MoH2(EtCp)2 adsorbed on Mo(110) precovered with 9.1 NH per nm² (1.75 nm² surface supercell) was studied in rev-vdW-DF2 (remark: this method missed its lab check on clean surfaces; the layer rearranges into a higher form than its reference, and a lower one may exist; an adsorbate's ring lies on the surface, and has nearly left its metal; it may split as it lands; the layer has a lower arrangement that the search missed), where its ΔE_ads relative to the clean surface (positive = weaker adsorption) equals 2.36 eV.
solid Cd(tmeda)(C8H4F3O2S)2 (C8H4F3O2S has SMILES O=C(C=C([O-])C(F)(F)F)c1cccs1) (molecular crystal, SG P21/c, 4 f.u./primitive cell) was studied in rev-vdW-DF2, where its average length of the Cd–O bonds equals 2.297 Å, its average length of the Cd–N bonds equals 2.418 Å, its shortest O···H contact between neighbouring molecules equals 2.17 Å, its shortest C···H contact between neighbouring molecules equals 2.65 Å, its shortest S···F contact between neighbouring molecules equals 3.17 Å and its shortest Cd···C contact between neighbouring molecules equals 4.33 Å.
The band of the antisymmetric N-H stretch of NH2 bonded to Si (one mode per cell) at the reacting site before the step N-H* + N-HfCl3* → (N)2HfCl2* + HCl (earlier: HfCl4 binds at N-H and loses Cl as HCl) on (0001)-oriented β-Si3N4 with 6.0 NH2 and 6.0 NH surface species per nm² (1.5 nm² supercell) was studied in r²SCAN+rVV10 (remark: such values missed their lab check in r2SCAN+rVV10), where its harmonic frequency ω equals 3641 cm⁻¹, its anharmonicity-corrected wavenumber (Morse model) equals 3484 cm⁻¹ and its harmonic frequency of the deuterated isotopologue (D replacing H) equals 2685 cm⁻¹.
Within RPBE, Al diffusion within the Σ5 symmetric tilt grain boundary with (210) boundary plane and [001] tilt axis in fcc Ir (remark: the same calculation in r2SCAN missed its lab check) is found to have a migration energy of the Al–vacancy pair on Ir sites along [001] of 1.33 eV, a migration energy of the Al–vacancy pair on Ir sites along [1-20] of 1.73 eV, an energy barrier for Al interstitial or interstitialcy migration along [001] of 1.40 eV and an energy barrier for Al interstitial or interstitialcy migration along [1-20] of 2.02 eV.
Within transition-state theory with Eckart tunneling on r²SCAN-D4//ωB97X-D3(BJ), the gas-phase abstraction Sc(Me-amd)3 + H → Sc(CH3NC(CH2)NCH3)(Me-amd)2 + H2 (Me-amd: N,N'-dimethylacetamidinate) (remark: not checked against measurements) is found to have a log10 of the bimolecular rate constant in cm³/(molecule·s) at 100 °C (high-pressure limit) of -11.2, a log10 of the bimolecular rate constant in cm³/(molecule·s) at 200 °C (high-pressure limit) of -11.0, a log10 of the bimolecular rate constant in cm³/(molecule·s) at 300 °C (high-pressure limit) of -10.9 and a log10 of the bimolecular rate constant in cm³/(molecule·s) at 400 °C (high-pressure limit) of -10.8.
The N interstitial complexed with a Nb dopant on a Hf site in m-HfO2 (ground-state structure at each charge state q) was studied in HSE (remark: the pair may not be bound; the supercell may bias an open shell's anisotropy; not checked against measurements), where its formation enthalpy change ΔHf of the defect (q = +3, EF = E_VBM) at -1.5% hydrostatic volumetric strain equals 14 meV, its formation enthalpy change ΔHf of the defect (q = +3, EF = E_VBM) at +1.5% hydrostatic volumetric strain equals -61 meV, its formation energy at -2% (001) biaxial strain relative to the unstrained crystal, charge state +3, Fermi level at the valence band maximum equals -80 meV, its formation energy at +2% (001) biaxial strain relative to the unstrained crystal, charge state +3, Fermi level at the valence band maximum equals -88 meV, its change in defect formation energy at -1% strain under uniaxial stress along [100], charge state +3, Fermi level at the VBM equals -70 meV and its change in defect formation energy at +1% strain under uniaxial stress along [100], charge state +3, Fermi level at the VBM equals 62 meV.
An O atom (bonded to 1 In and 2 Ga; 2.65 Å from the defect) at interstitial H (charge -1; as a hydroxyl; nearest metals Ga at 2.3 Å, Ga at 2.5 Å, In at 2.6 Å, In at 3.1 Å and In at 3.2 Å) in amorphous In-Ga-Zn-O (In:Ga:Zn = 3:2:1) was studied in r²SCAN (remark: not checked against measurements; a learned potential made the glass; metals trap two of the electrons, and in HSE06 such forms are almost never as stable as charge +1; includes a lasting rearrangement of the glass; without the cell's charged background, about 0.2 eV higher per unit of positive charge; with the core hole its sign may differ), where its initial-state chemical shift of the O 1s binding energy from its mean in the defect-free film equals 0.45 eV and its initial-state oxygen 1s core-electron binding energy minus that of the same atom without the defect equals 0.07 eV.
an extra N atom in amorphous Mo2C (in one cell, at the most stable site, with nearby atoms Mo 1.98, Mo 2.00, Mo 2.10, Mo 2.11, Mo 2.20 Å away, without zero-point energy) was studied in RPBE on rescaled r²SCAN geometries (remark: not checked against measurements; a learned potential made the glass), where its solution energy per atom at the most stable site relative to N2 gas equals -0.62 eV.
an O vacancy near the interface of Al2O3 on cation-terminated In0.5Ga0.5As(001) (2.0 Å into the amorphous Al2O3 from interface 1, the upper cation-terminated (001) face of In0.5Ga0.5As against Al2O3, total charge +2, reaction: H in the O vacancy + H on a nearby anion → the vacancy + H2) was studied in r²SCAN (remark: one path at one site in one model; not checked against measurements), where its energy barrier from the initial state to the transition state equals 1.50 eV, its activation energy for the reverse reaction, Ea,r equals 0.92 eV and its reaction energy equals 0.58 eV.
Within r²SCAN, B trapped at a vacancy of Al in tetragonal Ru2Al3 [I4/mmm] (lowest-energy V_Al site, B coordination: 4 Ru + 1 Al, incl. E_f(V_Al), μ_B from B2H6 with H2 released, μ_Al from pure Al) (remark: not checked against measurements) is found to have a heat of solution without zero-point correction of 1.49 eV and a zero-point-corrected energy of solution ΔE_sol of 1.14 eV.
Zr-site Pd in amorphous Zr41Si11N48 (avg. over sites) was studied in PBEsol on r²SCAN geometries (remark: not checked against measurements; a learned potential made the glass; some hops differ from the host atom's; other atoms move most in some hops; some hops don't start from their lowest state; sites were chosen for an easy hop of the host's atom), where its vacancy-hop activation energy relative to Zr self-diffusion (migration barrier difference minus binding energy) equals -1.58 eV.
rock salt ZnO with Li on 25% of the cation sites and Al on 25% of the cation sites (stress-free, one quasi-random Zn24Li12Al12O48 cell) was studied in r²SCAN+rVV10, where its effective coordination number of Zn equals 5.7, its average length of bonds to Zn equals 2.091 Å, its effective coordination number of Al equals 5.6, its average length of bonds to Al equals 1.920 Å, its effective coordination number of Li equals 5.5 and its average length of bonds to Li equals 2.104 Å.
B out-diffusion at the Al-terminated (110) face of γ-TiAl (indices of the four-atom cell, 1.5 B atoms/nm², from its most stable site up to 2.15 Å deep to that on the surface) was studied in r²SCAN+rVV10 + harmonic transition-state theory on rescaled rev-vdW-DF2 geometries and vibrations (remark: not checked against measurements; the slab may have a lower magnetic state), where its log₁₀ rate constant (s⁻¹) at 200 °C equals -6.8, its log₁₀ rate constant (s⁻¹) at 300 °C equals -3.3 and its log₁₀ rate constant (s⁻¹) at 400 °C equals -0.8.
Within r²SCAN, a free-standing 0.84 nm thick (100) film of cubic ScAl [Pm-3m] (5-layer slab, Al-terminated on both sides) is found to have a relaxed interlayer spacing d_1,2 (layers numbered from the top) of 1.534 Å, a relaxed interlayer spacing d_2,3 (layers numbered from the top) of 1.724 Å and a relaxed interlayer spacing d_3,4 (layers numbered from the top) of 1.724 Å.
Within DD-r²SCAN, a N substitutional complexed with an Al substitutional in diamond-cubic Ge [Fd-3m] (net magnetization 0 μB (q = 0), 1 μB (q = -1)) (remark: one charge is never the lowest (negative U); such barriers missed their lab check, and real ones can be far lower) is found to have a hole capture barrier Eb (classical, CCD, initial charge state q = -1) of 0.00 eV.
an O vacancy with added 2 F near the interface of amorphous La2O3 on amorphous HfO2 (0.5 Å into the amorphous HfO2 from interface 1) was studied in HSE (remark: one site in one model; its depth differs with its charge), where its spin-only total magnetic moment of the supercell, charge state +3 equals 1 μB and its Hirshfeld spin on the main spin-bearing atom, O, q = +3 equals 0.47 μB.